{"compound": "bare (110) face of molybdenum", "system": "reaction [C4H9O3P]H* + MoO2Cl2 → [C4H9O3P]MoOCl2(OH)* at a full inhibitor layer of butylphosphonic acid (bound by BuPO3H2 → PC4H10O3* + ½ H2; 5.9 per nm²), in-plane cell area 1.54 nm², pressure of the gas 10 Pa", "method": "transition-state theory on r²SCAN+rVV10", "remark": "not checked against measurements; a higher saddle may lie on the way; the adsorbed precursor is ionized, so this holds only at about one per cell; with estimated vibrations", "Arrhenius E_a of the reaction from the adsorbed state at 400 °C [eV]": 2.57, "log10 of the attempt frequency for reaction from the adsorbed state in s⁻¹ at 400 °C": 11.5, "log10(k/s⁻¹) from the adsorbed state at 400 °C": -7.8}